Computed values

orthorhombic YNiAl2 [Cmcm, #63] by r2SCAN -> average vacancy-set energy 2.22 eV
α-ThSi2-type lanthanum disilicide by PBEsol -> average vacancy-set energy 0.99 eV
hexagonal LaCu2Al3 [P6/mmm, #191] by r2SCAN -> average vacancy-set energy 1.40 eV
orthorhombic platinum silicide by r2SCAN -> average vacancy-set energy 0.37 eV